Computed values

With r²SCAN, we obtain for ZrTiGe in I4/mmm a mean atomic volume of 18.1 Å^3/atom.
With GGA-PBEsol, we obtain for CoFe2Mn2 in R-3m a mean atomic volume of 10.1 Å^3/atom.
Calculations on AgCuK4Sb2 in C2/m with SevenNet-l3i5 (machine-learned potential) yield a mean atomic volume of 34.2 Å^3/atom.
With SevenNet-0 (machine-learned potential), we obtain for Ca4ClPS2 in I4/mmm a mean atomic volume of 24.5 Å^3/atom.
With HSE, we obtain for CsCaI3 (caesium calcium iodide) in R-3c a mean atomic volume of 47.0 Å^3/atom.
Calculations on Pb5S3Se2 in C2/m with r²SCAN yield a mean atomic volume of 27.8 Å^3/atom.
Calculations on AuHfNb in P4/nmm with r²SCAN yield a mean atomic volume of 18.8 Å^3/atom.
Calculations on IrPt2 in P-3m1 with r2SCAN+SOC yield a mean atomic volume of 14.9 Å^3/atom.
Calculations on CdSe2Zn in Pmn21 with GGA-PBEsol yield a mean atomic volume of 25.4 Å^3/atom.
With GGA-PBEsol, we obtain for Rb2ZrBr3Cl3 in Fmm2 a mean atomic volume of 31.1 Å^3/atom.
Calculations on Pt2AgAuGa4 in Pm with r²SCAN yield a mean atomic volume of 16.7 Å^3/atom.
Calculations on LaPd4Sn2 in I4/mcm with r2SCAN+D3(BJ)-ATM yield a mean atomic volume of 19.8 Å^3/atom.